With r²SCAN, we obtain for L12 MnNi3 in Pm-3m (under uniaxial strain of +2% in the [001] direction, other dimensions fixed) a density of states N(E) averaged over approximately EF ± 0.2 eV of 0.494 states/eV per atom, a ⟨vF⟩ of 4.638 10⁵ m/s, a spin polarization near the Fermi level of -28.75 %, a max. atomic spin moment ms of 3.651 μB, an energy relative to the unstrained structure of 3.721 meV/atom and an axial stress under uniaxial loading (tensile positive) of 5.180 GPa. Experiment gives unstrained MnNi3 (Pm-3m) an ordered moment of 3.2 μB (for Mn, ordered alloy).